DFT results

1. BaYAgF₆ in No. 163: hybrid DFT (HSE06) calculated Eg (direct) 5.16 eV, calculated E_gap with SO coupling 5.08 eV
2. MoRu₃Ga₂ in No. 123: DFT (r2SCAN) electric field gradient Vzz at Mo 6.41 ×10²¹ V/m², asymmetry parameter of the electric field gradient at Mo 0.00, Mo quadrupolar coupling constant CQ (absolute value) 3.41 MHz, Mo NQR frequency ν_NQR (highest line) 1.02 MHz, electric field gradient Vzz at Ga -0.87 ×10²¹ V/m², asymmetry parameter of the electric field gradient at Ga 0.00
3. Sb₂TeSe₂ in No. 160: r2SCAN+rVV10 mean Bader charge on antimony atoms 0.85 e, mean Bader charge on tellurium atoms -0.30 e, mean Bader charge on selenium atoms -0.70 e
4. ZrTi₅ in No. 189: DFT (r2SCAN) single-crystal elastic constant C11 164 GPa, single-crystal elastic constant C12 90.0 GPa, single-crystal elastic constant C13 76.5 GPa, single-crystal elastic constant C33 187 GPa, single-crystal elastic constant C44 47.3 GPa